crystal & symmetry & functional & result \\
\hline
InTe & R3m & r²SCAN+rVV10 & mean In on-site force constant 109 N/m; mean Te on-site force constant 96 N/m \\
monoclinic CsSO₃F (cesium fluorosulfate) & P2₁/c, monoclinic & r2SCAN & mean Cs on-site force constant 31 N/m; mean S on-site force constant 1288 N/m; mean O on-site force constant 397 N/m; mean F on-site force constant 169 N/m \\
rhombohedral SrLaAsSe & R3m, rhombohedral & r²SCAN+rVV10 & mean Sr on-site force constant 74 N/m; mean La on-site force constant 110 N/m; mean As on-site force constant 95 N/m; mean Se on-site force constant 70 N/m \\
monoclinic La₂CoInO₆ & P2₁/c, monoclinic & r²SCAN+U & mean La on-site force constant 181 N/m; mean Co on-site force constant 409 N/m; mean In on-site force constant 310 N/m; mean O on-site force constant 172 N/m \\